Calculated properties

crystal & method & remark & hole barrier from the first layer into the second [eV] \\
\hline
HgxZn1−xS (x = 0.4375)–MgS1−xSex (x = 0.75) heterointerface on ZnSe(001) & HSE06 with spin–orbit coupling & the hole barrier from the first layer into the second missed its lab check & 0.560 \\
GaN/In0.125Ga0.875N on GaN(10−10) & HSE06 with spin–orbit coupling & this method failed a lab check: barrier for holes & -0.130 \\